1. SrFe2GeO6 (space group P4/mmm), at 2 GPa: MACE-MPA-0 (machine-learned potential) average volume per atom 11.6 Å³/atom
2. Ti₂PtNiSi₂ (space group P2₁/m, no. 11): MACE-MPA-0 (machine-learned potential) lowest ω_opt(Γ) (< 0 if imaginary) 96.66 cm⁻¹
3. HfZr₂N₃ (space group C2/m, no. 12), C2/m site ordering, fraction of unlike pairs = 44%: DFT-PBE electronic DOS in a window of about ±0.4 eV centered on the Fermi energy 0.296 states/eV per atom
4. La2Mn2GeO9 (space group C2/m): DFT-r2SCAN total magnetic moment per atom 0.43 μ_B/atom